Calculated properties

PBE0 predicts that the sulfur–lithium complex (S_O–Liᵢ) in monoclinic hafnium(IV) oxide (remark: S_O–Li_i(+5) may not be converged; a level of S_O–Li_i may be missing) has a binding energy (positive if they attract) (S_O(+4) + Li_i(+1) → S_O–Li_i(+5)) of -0.52 eV.
hybrid DFT (HSE06) predicts that the sodium–hydrogen complex (Na_Mg–Hᵢ) in MgO (magnesium monoxide) has a binding energy (positive if they attract) (Fermi level at the valence band's top) of 0.55 eV, a binding energy (positive if they attract) (Fermi level at mid-gap) of 0.83 eV, a binding energy (positive if they attract) (Fermi level at the conduction band's bottom) of -0.28 eV and a binding energy (positive if they attract) (between neutral defects) of 6.07 eV.
hybrid DFT (HSE06) gives the silicon–vacancy complex (Si_Al–v_N) in AlN (aluminium nitride) (remark: Si_Al–v_N(-4) may not be converged) a binding energy (positive if they attract) (Fermi level at the conduction band's bottom) of 2.68 eV.
DFT (r2SCAN) predicts that the titanium–vacancy complex (Ti_Zr–v_O) in m-zirconium(IV) oxide has a binding energy (positive if they attract) (Ti_Zr(+1) + v_O(+2) → Ti_Zr–v_O(+3)) of 0.37 eV, a binding energy (positive if they attract) (Ti_Zr(0) + v_O(+2) → Ti_Zr–v_O(+2)) of 0.49 eV, a binding energy (positive if they attract) (Ti_Zr(0) + v_O(+1) → Ti_Zr–v_O(+1)) of 0.68 eV, a binding energy (positive if they attract) (Ti_Zr(-1) + v_O(+1) → Ti_Zr–v_O(0)) of 0.66 eV and a binding energy (positive if they attract) (Ti_Zr(-1) + v_O(0) → Ti_Zr–v_O(-1)) of 0.26 eV.